Simulation summary

Within r2SCAN+SOC, neutral interstitial Cu in Au<sub>8</sub>CuGe<sub>2</sub> [C2/m] (33-atom cell) (remark: doubtful: the cells may differ in a second way, such as a distortion that only some of them made, so their differences needn't come from the stated change) is found to have a D(E) averaged from about 0.4 eV below to about 0.4 eV above E<sub>F</sub> of 0.302 states/eV per atom.